1. an SnS-type monolayer of PbTe, in a form with no polar shift, on its own relaxed lattice: DFT-r2SCAN (remark: not checked against measurements; it has no polar well) energy difference ΔE relative to the polar phase 0.00 meV per 4-atom cell
2. SnS-type SnSiSSe monolayer with an upper Si–S sublayer and a lower Sn–Se sublayer, in a form with the polar displacement turned along the zigzag axis, on the polar form's lattice: DFT-PBEsol (remark: not checked against measurements; the gap closes away from the polar form, so it's sensitive to the k-mesh) energy difference ΔE relative to the polar phase 542.73 meV per 4-atom cell